DFT results

Q: What does PBEsol give for Bi2 Cs1 O5 Rb1 (space group P1, No. 1)?
A: The elastic Debye temperature θ_D is 145.6 K.

Q: What does HSE06 give for Br1 Cl3 H4 Yb4 (space group I4mm, No. 107)?
A: The elastic Debye temperature θ_D is 180.6 K.

Task: estimate the PBEsol result for ZrNiSi (space group Imm2).
Answer: elastic Debye temperature θ_D 517.9 K

Q: What does GFN1-xTB (tight binding) give for In5P4Sb (space group I-4)?
A: The elastic Debye temperature θ_D is 225.3 K.

Q: What does PET-OMat-S (machine-learned potential) give for Zr5C4N (space group Immm)?
A: The elastic Debye temperature θ_D is 685.1 K.

Q: What does PET-MAD-S 1.6 (machine-learned potential) give for Cs2 In9 Rb1 (space group I-4m2, No. 119)?
A: The elastic Debye temperature θ_D is 161.9 K.

Q: What does r2SCAN give for Zr2PtPd (space group Pmn21)?
A: The elastic Debye temperature θ_D is 253.5 K.

Q: What does PBEsol give for Zn4SeTe3 (space group Cm)?
A: The elastic Debye temperature θ_D is 231.0 K.

Q: What does PET-OMat-S (machine-learned potential) give for Co12 Cu3 Pd1 (space group P-6m2, No. 187)?
A: The elastic Debye temperature θ_D is 422.9 K.

Q: What does PBEsol give for Sr2AgZn (space group P4/mmm)?
A: The elastic Debye temperature θ_D is 206.3 K.

Task: estimate the PET-OMat-S+D3(BJ) (machine-learned potential) result for Mg1 Mn1 O6 Pb1 Zn1 (space group R3, No. 146).
Answer: elastic Debye temperature θ_D 477.8 K

Q: What does MACE-MPA-0+D3(BJ) (machine-learned potential) give for Al4 As3 In1 P2 (space group Imm2, No. 44)?
A: The elastic Debye temperature θ_D is 361.8 K.

Q: What does HSE12 give for LaYMg4Cd2 (space group P4/mmm)?
A: The elastic Debye temperature θ_D is 279.3 K.

Q: What does PBEsol give for Au1 Ga6 Ru5 (space group Immm, No. 71)?
A: The elastic Debye temperature θ_D is 398.4 K.

Q: What does MACE-MPA-0 (machine-learned potential) give for La1 N1 Ni2 P1 (space group Cmcm, No. 63)?
A: The elastic Debye temperature θ_D is 403.5 K.

Task: estimate the r2SCAN result for Sr3SiS (space group Imma).
Answer: elastic Debye temperature θ_D 222.6 K

Task: estimate the PBEsol result for Ba8Au2P (space group C2/m).
Answer: elastic Debye temperature θ_D 104.4 K

Task: estimate the PET-MAD-S 1.6 (machine-learned potential) result for Al1 Ga2 N2 P1 (space group Imm2, No. 44).
Answer: elastic Debye temperature θ_D 585.9 K

Task: estimate the PBEsol result for RuRh2Co2Al5 (space group Cm).
Answer: elastic Debye temperature θ_D 583.8 K

Task: estimate the r2SCAN result for Be2Si2As3P (space group Pm).
Answer: elastic Debye temperature θ_D 512.9 K

Task: estimate the PBEsol result for Fr1 Li1 Po2 Zn1 (space group I-4m2, No. 119).
Answer: elastic Debye temperature θ_D 138.3 K

Task: estimate the HSE06 result for Cu1 In3 La1 (space group Fmm2, No. 42).
Answer: elastic Debye temperature θ_D 238.3 K

Q: What does MACE-MPA-0 (machine-learned potential) give for Sc4In4Te7Se (space group R3m)?
A: The elastic Debye temperature θ_D is 188.9 K.

Task: estimate the SevenNet-0 (machine-learned potential) result for Cl2 O9 Pb2 Ti4 (space group C2/m, No. 12).
Answer: elastic Debye temperature θ_D 296.1 K